gaseous Ni(SiH2Cl)(tmeda)Cl, tmeda: tetramethylethylenediamine by r2SCAN-D4//ωB97X-D3(BJ) → singlet–triplet energy difference (triplet minus singlet) 29.6 kJ/mol
gaseous Mo(CH2SiH2CH2SiH2N(CH3)2)(N(CH3)2)3 by r2SCAN-D4//ωB97X-D3(BJ) → singlet–triplet energy difference (triplet minus singlet) 0.4 kJ/mol
gaseous PtI4 by r2SCAN-D4//PBE0-D3(BJ) (remark: the program warned about an electronic state; a species has a lower, rearranged form) → ET − ES 1.2 kJ/mol
gaseous Ru(nacnac)2, nacnac: N,N'-dimethyl-2,4-pentanediiminato by PBE0-D3(BJ) (remark: a ground state's spin is unsure) → ET − ES 24.0 kJ/mol
gaseous ScCl by ωB97M-V//PBE0-D3(BJ) (remark: spin-contaminated; a ground state's spin is unsure) → ET − ES 7.0 kJ/mol
gaseous MoH2(CH3)Cp by PBE0-D3(BJ)//ωB97X-D3(BJ) → singlet–triplet energy difference (triplet minus singlet) 27.9 kJ/mol
gaseous RhH(acac)(NH2), acac: acetylacetonate by PBE0-D3(BJ)//ωB97X-D3(BJ) → singlet–triplet energy difference (triplet minus singlet) 22.2 kJ/mol
gaseous PtO(CH3)2(cod), cod: 1,5-cyclooctadiene by PW6B95-D3(BJ)//ωB97X-D3(BJ) (remark: a species has a lower, rearranged form) → singlet–triplet energy difference (triplet minus singlet) 41.7 kJ/mol
gaseous RuO(N(CH3)2)F3 by PBE0-D3(BJ)//ωB97X-D3(BJ) → singlet–triplet energy difference (triplet minus singlet) 32.0 kJ/mol
gaseous Rh(hfac)(CO), hfac: hexafluoroacetylacetonate by PW6B95-D3(BJ)//ωB97X-D3(BJ) → singlet–triplet energy difference (triplet minus singlet) 30.1 kJ/mol
gaseous IrH(NH2)Cl3 by PW6B95-D3(BJ)//ωB97X-D3(BJ) (remark: a ground state's spin is unsure; strong spin-orbit coupling is left out) → singlet–triplet energy difference (triplet minus singlet) -10.3 kJ/mol
gaseous Mo(MeCp)(CO)(NO) by r2SCAN-D4//ωB97X-D3(BJ) → singlet–triplet energy difference (triplet minus singlet) 22.7 kJ/mol
gaseous Zr(NMe2)2 by ωB97M-V//PBE0-D3(BJ) (remark: spin-contaminated; a ground state's spin is unsure) → ET − ES 14.1 kJ/mol